At the r2SCAN meta-GGA level, MgCdC3 in P2/c (2 + 2 superlattice) shows an E_f of 0.48 eV/atom. At the r2SCAN meta-GGA level, Cr4AlGa in P4/mmm (1 + 1 superlattice) (remark: doubtful) shows a bulk modulus B0 of 104 GPa. At the r2SCAN+D3(BJ)-ATM level, ZrNbMo2SiGe in P21 (2 + 2 superlattice) shows an average DOS within approximately ±0.4 eV of the Fermi level of 0.565 states/eV per atom. At the G0W0+BSE level, rock-salt SrO in Fm-3m shows a binding energy of the lowest Q = 0 exciton of 0.420 eV, an excitation energy of the lowest-lying bright excitonic state of 4.772 eV and a n_BSE(589 nm) of 2.019. When SrO (Fm-3m) is measured, the refractive index is 1.87 (at 589.3 nm, 293 K).